Calculated properties

DFT-PBEsol gives InN (indium(III) nitride) (P63/mmc, hexagonal) an energy relative to the R3m structure of 328.0 meV/atom. QSGW predicts that GeTiO3 (Pm-3m, cubic) has an onset of strong absorption (10 per μm) of 4.070 eV, a reflectance at 589 nm of 23.42 %, a refractive index at 589 nm of 2.876, an extinction coefficient at 589 nm of 0.000, a refractive index at 193 nm of 2.397 and an extinction coefficient at 193 nm of 2.439. rigid-ion Morse (force field) predicts that Ca4ZnO5 (I4, tetragonal) (ε_biax = +1.5% in the (001) plane) has an energy relative to the unstrained cell of 4.997 meV/atom and a mean in-plane stress, positive in tension of 3.987 GPa. DFT-r2SCAN gives Hf3CdC2 (P63/mmc) (+2.4% biaxial strain in the (11-20) plane, other dimensions held) a density of states within about 0.4 eV of the Fermi level of 0.342 states/eV per atom and a mean in-plane stress, positive in tension of 7.505 GPa. PBEsol+SOC gives V2SnO6 (P-31m) (spins ferromagnetic) a magnetic moment of 0.21 μB/atom. DFT-r2SCAN gives Fe3Ir (P63/mmc) (+3% biaxial strain in the (0001) plane) a volume of 11.5 Å³/atom. evGW0@PBEsol predicts that C10H4Cl2N2S (P-1, triclinic) has a theoretical smallest direct gap of 3.554 eV. DFT-PBEsol predicts that Ta3Co3Al2 (R32) has a volume of 14.0 Å³/atom. TASK gives CuGaSi2O6 (R3, rhombohedral) (5 GPa) (remark: doubtful) a hole mass (harmonic mean over directions) of 4.840 m_e. SOGGA predicts that NbSiSe (P4/nmm, tetragonal) (ε_biax = -1.6% in the (001) plane) has a density of states within about 0.2 eV of the Fermi level of 0.442 states/eV per atom. WC predicts that Ca2ScO3F (P4/nmm, tetragonal) has a formation energy of -3.49 eV/atom. LAK gives W4Pd5Pt3 (C2, monoclinic) a density of states within about 0.4 eV of the Fermi level of 0.490 states/eV per atom. DFT-PBEsol gives Ir3Co4Rh (P4mm, tetragonal) (3 GPa) a density of states within about 0.2 eV of the Fermi level of 1.256 states/eV per atom, a spin polarisation near the Fermi level of -13.40 % and a largest spin moment on one atom of 1.647 μB. DFT-r2SCAN predicts that CsCl-type PdIn (ε_biax = +3.6% in the (110) plane) has a density of states within about 0.2 eV of the Fermi level of 0.340 states/eV per atom, an energy relative to the unstrained cell of 22.15 meV/atom and a mean in-plane stress, positive in tension of 5.021 GPa. PET-OMAD-S (machine-learned potential) gives Cu2MgGeSe4 (I-4, tetragonal) (remark: without LO-TO splitting) a highest zone-center phonon of 289 cm-1. DFT (LDA) predicts that RhSn2 (Fddd, orthorhombic) has a density of states within about 0.4 eV of the Fermi level of 0.465 states/eV per atom. vdW-DF-cx predicts that Ti3Nb2Ru3 (Cmmm, orthorhombic) ([010]–[100] shear strain: +3%) has a density of states within about 0.2 eV of the Fermi level of 0.727 states/eV per atom. PBE0 gives Tl2PbBr4 (C2/m, monoclinic) a theoretical band gap of 3.57 eV. DFT-PBEsol predicts that Na2ScSbSe4 (P2/m) has a density of 4.577 g/cm³, a mean distance to the nearest neighbour of 2.805 Å, a lattice constant a of 6.990 Å, a lattice constant b of 3.986 Å, a lattice constant c of 7.251 Å and a β of the conventional cell of 108.3 °. DFT-PBEsol predicts that Y3CuSe6 (P-1, triclinic) (remark: without LO-TO splitting) has a highest zone-center phonon of 269 cm-1. DFT-PBEsol gives YNi4GaAl2 (R-3m) a bulk modulus of 128 GPa. HISS+SOC predicts that LaYSbBi (R3m, rhombohedral) has a theoretical band gap of 0.00 eV. DFT-PBEsol predicts that Cd3Zn8 (C2/m, monoclinic) has a lowest optical phonon at the zone centre (negative if imaginary) of 32.66 cm⁻¹. SOGGA11 gives ZrNb2Si3Ge3 (C2, monoclinic) a formation energy of -0.48 eV/atom.